Formula & Symmetry & System & Method & Remark & Result \\
\hline
Ag$_{2}$Pd$_{3}$Sb & P2/m, no. 10 & - & PBEsol+DMFT & - & largest lasting magnetic moment of any d shell in the paramagnetic regime 0.018 Bohr magnetons; maximum instantaneous local moment of a d shell 0.653 Bohr magnetons; quasiparticle mass enhancement 1.022 \\
SnMg$_{7}$ & I4/mmm, no. 139 & (100)-oriented surface, slab thickness = 8.9 Å & HSE06 & - & E$_{vac}$ − E$_{F}$ 3.7 eV \\
MnCr$_{5}$ & - & film, in (100) orientation,, thickness ≈ 13 Å, indexed as {100} in the underlying cubic cell, Fe substituted for the outermost Cr & r²SCAN & doubtful: the cells may be in different spin or electronic states, so their differences needn't come from the stated change & magnetic moment per atom 1.1 μB per atom \\
TiW2 & Fd-3m & - & r²SCAN-L & - & average DOS within approximately ±0.4 eV of the Fermi level 0.518 states/eV per atom \\
RhZrAs & Pnma, no. 62 & - & r²SCAN+D3(BJ)+SOC & doubtful: it includes the strain energy of another functional's geometry & ΔH$_{f}$ -1.2 eV atom⁻¹ \\
chalcopyrite AlAgTe$_{2}$ & - & point defect Hf$_{Ag}$, 1 out of 10 & r²SCAN+D3(BJ)-ATM & doubtful & energy of substitution 2.5 eV \\
ZrNi5B2 & Immm & (100) surface, 5.1 Å film & r²SCAN & - & surface formation energy 2.7 J/m2 \\
L21 Co$_{2}$MnSi & - & point defect Mg$_{Si}$, 1 out of 8 & MS-PBEl & - & average DOS within approximately ±0.4 eV of the Fermi level 0.329 states/eV per atom; spin polarisation near the Fermi level 95.47 %; total magnetic moment per cell 38 Bohr magnetons; largest atomic spin magnetic moment 3.035 Bohr magnetons \\
LaIn & - & (110) film, about 14 Å thick & r²SCAN & - & calculated band gap 0.0 eV \\
Nb$_{3}$Se$_{4}$ & P6$_{3}$/m, no. 176 & (0001)-oriented surface, slab thickness = 6.9 Å & MS0 & - & average DOS within approximately ±0.2 eV of the Fermi level 0.599 states/eV per atom \\
PdNbSi & Pnma, no. 62 & (010)-oriented surface, slab thickness = 5.6 Å & rMS-RPBEl & - & E$_{vac}$ − E$_{F}$ 4.3 eV \\
VIrCuGa & F-43m & (110) surface, 6.3 Å film & PBEsol & - & surface formation energy 2.0 J/m2 \\
Al$_{3}$BP$_{3}$As & Pmm2, no. 25 & (100)-oriented surface, slab thickness = 9.2 Å & HSE06 & - & average distance from each atom to its closest neighbor 2.225 angstrom; slab thickness d between the centres of the outermost atoms 8.352 angstrom; minimum distance between any two atoms 1.933 angstrom \\
GdSr$_{2}$O$_{4}$ & Pbam, no. 55 & (010)-oriented surface, slab thickness = 5.0 Å & HSE06 & doubtful & electron affinity χ 3.5 eV \\
ordered Cd$_{0.6}$Hg$_{0.4}$Se & Cm, no. 8 & point defect P$_{Se}$ (site 3 of 5), 1 out of 15 & PBEsol & - & energy of substitution 1.7 eV \\
AlCu$_{2}$Pt & P4/mmm, no. 123 & point defect V$_{Cu}^{×}$, 32-atom simulation cell & PBEsol & - & average DOS within approximately ±0.4 eV of the Fermi level 0.355 states/eV per atom \\
CoNi3B4 & Pm & - & rev-vdW-DF2 & - & calculated band gap 0.0 eV \\
Co$_{3}$RhRu$_{2}$ & P3m1, no. 156 & (11$\bar{2}$0)-oriented surface, slab thickness = 3.9 Å & r²SCAN & - & magnetic moment per atom 1.3 μB per atom \\
Cd$_{2}$MgSe$_{3}$ & Cc, no. 9 & - & HSE06 & - & ΔH$_{f}$ -1.0 eV atom⁻¹ \\
TiAgCu4 & F-43m & - & LDA & - & average DOS within approximately ±0.4 eV of the Fermi level 0.621 states/eV per atom \\
chalcopyrite SnZnP$_{2}$ & I$\bar{4}$2d, no. 122 & point defect S$_{P}$, 1 out of 16 & PBEsol & - & energy of substitution 0.1 eV \\
Sc$_{8}$C$_{2}$O & C2/m, no. 12 & point defect V$_{C}^{×}$, 33-atom simulation cell & PBEsol & - & average DOS within approximately ±0.4 eV of the Fermi level 1.146 states/eV per atom \\
LiAg2ScBi2 & C2/m & - & LDA & doubtful: the average over energy may be far from the value at the Fermi level itself, and can even change the other way & average DOS within approximately ±0.4 eV of the Fermi level 0.379 states/eV per atom \\
SnPd$_{2}$BaSb & P$\bar{1}$, no. 2 & - & vdW-DF3-opt1 & - & average DOS within approximately ±0.4 eV of the Fermi level 0.520 states/eV per atom \\